Calculated properties

production of OH⁻ plus Zr(OH) by dissociative attachment of a free electron to vapor-phase Zr(OH)2 by CCSD(T)//ωB97X-D3(BJ) (remark: not checked against measurements; a ground state's spin is unsure) → thermochemical threshold energy at 0 K 3.54 eV
CF3CHF⁺ formation from gas-phase CH2FCF3 (e⁻ + CH2FCF3 → CF3CHF⁺ + H + 2e⁻), parent molecule: 1,1,1,2-tetrafluoroethane by B2GP-PLYP-D3(BJ)//ωB97X-D3(BJ) (remark: this method's mean absolute error is over its lab check's limit) → thermochemical threshold energy at 0 K 13.89 eV